Calculated properties

r²SCAN predicts that Rh5Ti (Cmmm) has a CIELAB lightness L* of 87, a CIELAB red-green coordinate a* of 1, a CIE 1976 b* coordinate of 0.00 and a chroma C* of 1.
r²SCAN predicts that Ni2P4Sr (I4/mmm) has a CIELAB lightness L* of 70, a CIELAB red-green coordinate a* of 2, a CIE 1976 b* coordinate of 4 and a chroma C* of 4.
r²SCAN predicts that Cu3In4N5Sr8 (Immm) has a CIELAB lightness L* of 72, a CIELAB red-green coordinate a* of 1, a CIE 1976 b* coordinate of -1 and a chroma C* of 2.
r²SCAN predicts that Ag6AlF8 (P-3m1) has a CIELAB lightness L* of 30, a CIELAB red-green coordinate a* of -5, a CIE 1976 b* coordinate of -13 and a chroma C* of 13.
r²SCAN predicts that AuCuGaMg3Y3 (P-6) has a CIELAB lightness L* of 84, a CIELAB red-green coordinate a* of -5, a CIE 1976 b* coordinate of 7 and a chroma C* of 9.
r²SCAN predicts that Ir2ZnIn4 (R-3m) has a CIELAB lightness L* of 78, a CIELAB red-green coordinate a* of 3, a CIE 1976 b* coordinate of 2 and a chroma C* of 4.
r²SCAN predicts that Ba2Cu6La (P6/mmm) has a CIELAB lightness L* of 75, a CIELAB red-green coordinate a* of 5, a CIE 1976 b* coordinate of -1 and a chroma C* of 5.
r²SCAN gives CoCu2Se4 (C2/m) a CIELAB lightness L* of 84, a CIELAB red-green coordinate a* of -3, a CIE 1976 b* coordinate of 6 and a chroma C* of 6.
r²SCAN predicts that AgCoSe4 (P2/m) has a CIELAB lightness L* of 74, a CIELAB red-green coordinate a* of 6, a CIE 1976 b* coordinate of 3 and a chroma C* of 6.
r²SCAN gives B6C3ScU2 (P6/mmm) a CIELAB lightness L* of 74, a CIELAB red-green coordinate a* of 0.00, a CIE 1976 b* coordinate of 2 and a chroma C* of 2.
r²SCAN gives AuNi2Te3 (P-3m1) a CIELAB lightness L* of 82, a CIELAB red-green coordinate a* of 0.00, a CIE 1976 b* coordinate of 3 and a chroma C* of 3.
r²SCAN predicts that GePt6Rh (Fmmm) has a CIELAB lightness L* of 87, a CIELAB red-green coordinate a* of 0.00, a CIE 1976 b* coordinate of 4 and a chroma C* of 4.
r²SCAN gives Cu3In2Ni3 (Pmmm) a CIELAB lightness L* of 79, a CIELAB red-green coordinate a* of 0.00, a CIE 1976 b* coordinate of 1 and a chroma C* of 1.
r²SCAN gives Hf3SnN2 (P63/mmc) a CIELAB lightness L* of 83, a CIELAB red-green coordinate a* of 0.00, a CIE 1976 b* coordinate of 2 and a chroma C* of 2.
r²SCAN predicts that Fe4YZn (F-43m) has a CIELAB lightness L* of 80, a CIELAB red-green coordinate a* of -1, a CIE 1976 b* coordinate of 3 and a chroma C* of 3.
r²SCAN predicts that GaInSnZn (F-43m) has a CIELAB lightness L* of 97, a CIELAB red-green coordinate a* of 0.00, a CIE 1976 b* coordinate of 0.00 and a chroma C* of 0.00.